First-principles data

[r2SCAN on HSE06 geometries] zinc-blende GaP, Ga vacancy, charge -1, spin 1, about C3v symmetry, nucleus: P with 3 Ga at 2.34 to 2.36 Å, with the most spin, mean of 3 alike (remark: the isotropic part lacks core polarization): isotropic component of the phosphorus-31 hyperfine tensor = 254 MHz, axial hyperfine parameter b of phosphorus-31 (with A∥ = a + 2b) = 69.5 MHz